First-principles data

vdW-DF-C09 predicts that AgCuIn₄ [#97] (remark: without LO-TO splitting) has a highest zone-center phonon of 206 cm-1. DFT (PBEsol) predicts that ordered Mg₀.₅Zn₀.₅SnO₃ [#146] (ε_biax = +3.6% in the (0001) plane) has a lattice constant a of 5.484 Å, a lattice constant c of 13.70 Å, a density of 5.905 g/cm³, a mean distance to the nearest neighbour of 2.074 Å, a shortest distance from Mg to its first shell of neighbours of 2.101 Å and a longest distance from Mg to its first shell of neighbours of 2.236 Å. DFT (PBEsol) gives a 2D sheet of C (both in-plane lattice constants changed by +1.2%) (remark: without LO-TO splitting) a highest zone-center phonon of 1515 cm-1. optB88-vdW predicts that LiNb2O5 [Cmmm] (+1.5% uniaxial strain along [010]) has a volume of 12.5 Å³/atom. PBE+U gives K₂CuMn₃F₁₂ [#166] a magnetic moment of 0.67 μB/atom. r2SCAN meta-GGA gives La3BiO4Cl4 [I4mm] (remark: doubtful) an electron effective mass of 1.13 m_e. PET-MAD-S 1.6 (machine-learned potential) predicts that Hg6PBi [P-6m2] (remark: doubtful: it includes the strain energy of another functional's geometry) has a formation energy of 0.33 eV/atom. r2SCAN meta-GGA gives GaIn₂As₃ [#156] a volume of 26.5 Å³/atom.